Simulation summary

| crystal | symmetry | system | functional | remark | result |
|---|---|---|---|---|---|
| Nb2Zr2C3 | R-3m | neutral Nb-on-Zr antisite defect, cell size N_atoms = 28 | vdW-DF3-opt2 | - | average DOS within approximately ±0.4 eV of the Fermi level 0.531 states/eV per atom |
| Sn3TeSe3 | P21/m | (001) face, film 11.6 angstroms in thickness | SOGGA | doubtful | average DOS within approximately ±0.2 eV of the Fermi level 0.491 states/eV per atom |